| Compound | Space group | Case | Method | Computed minimum direct energy gap [eV] | observed |
|---|---|---|---|---|---|
| WO3 | Pm-3m | +1% biaxial strain in the (001) plane | PBEsol | 1.563 | unstrained WO3 (P21/c): smallest direct gap 3.5 eV (direct optical gap, photoelectrochemical) |
| SnGeSeTe | R3m, rhombohedral | +2% strain applied along the [0001] axis | PBEsol | 0.423 | - |
| Ti2PbCaO6 | P4/mmm, tetragonal | - | RPBE | 2.126 | - |
| GaVO4 (gallium vanadate) | Pmc2_1, orthorhombic | -3% (001) biaxial strain | PBE | 1.512 | - |
| BiAgCl4 | - | 2D sheet | HSEsol | 2.887 | - |
| TaPb2ScO6 | Amm2, orthorhombic | - | WC | 2.604 | - |
| vacancy-ordered double perovskite rubidium hexachlorotellurate | - | - | PBE | 2.817 | - |
| AlGaCu2O4 | P-3m1, trigonal | - | PBE | 2.160 | - |